Calculated properties

monoclinic HfO₂ (P2₁/c, monoclinic), substitutional tin on the hafnium site adjacent to substitutional barium on the hafnium site, charge -1, spin 1/2, about C1 symmetry, nucleus: Hf with 7 O at 2.02 to 2.32 Å, 2.11 Å from the atom with the most spin / DD-PBE0 on HSE06 geometries (remark: the isotropic part lacks core polarization) / A_iso(¹⁷⁷Hf) -8.96 MHz / axial part (A∥ − A_iso)/2 of the ¹⁷⁷Hf hyperfine tensor 0.91 MHz